Computed values

Within r²SCAN+D3(BJ), the neutral V_Si defect in Y3PdZn3Si2 (yttrium palladium zinc silicide) in P31m (27-atom cell, chemical potentials of the pure elements) is found to have a formation energy of 2.44 eV.
Within r²SCAN, the neutral V_Cl defect (1-fold site) in TlZnCl3 (thallium zinc chloride) in C2/m (30-atom cell, chemical potentials of the pure elements) (remark: doubtful: it includes the strain energy of another functional's geometry) is found to have a formation energy of 3.70 eV.
A (010)-oriented surface of intermetallic Y3Cu4Zn2 in C2/m (d_slab = 6.4 Å) was studied in vdW-DF3-opt2, where its density of states within about 0.2 eV of the Fermi level equals 0.718 states/eV per atom.
AgVF6 (silver vanadium fluoride) in P4_2/mcm was studied in HSE06, where its theoretical widest gap near the Fermi level equals 2.505 eV and its theoretical gap between filled and empty levels equals 2.505 eV.